Simulation summary

We ran HSE06 ΔSCF on r2SCAN+rVV10 geometries on a surface Al atom (bonded to 3 O and H; 0.3 Å above the adsorbate-free surface's top heavy atom; one of 2 alike) beside reacted SiH4 (split into SiH3 (on Al and O) and H (on Al)) on bare (0001) surface of α-Al₂O₃ (coverage 0.73 per nm²) (remark: its lab check passed, but had no case like this; other products may be lower) and found that its Al 2p3/2 CLS relative to the substrate component is 0.05 eV.